| Formula | Functional | Remark | Activation barrier from the separately adsorbed reactants [eV] |
|---|---|---|---|
| the reaction cyclo[CCHCHCHCHCH]* + O* → cyclo[CCCHCHCHCH]* + OH* on Ru(0001) | RPBE//rev-vdW-DF2 | - | 1.72 |
| the reaction cyclo[CCCHCHCHCH]* + O* → cyclo[CCCCHCHCH]* + OH* on Rh(211) | rev-vdW-DF2 | this method missed its lab check | 1.63 |
| step in which adsorbed CH3 and adsorbed O react to give adsorbed CH2 and adsorbed OH on Mo(111) | rev-vdW-DF2 | this method missed its lab check | 1.06 |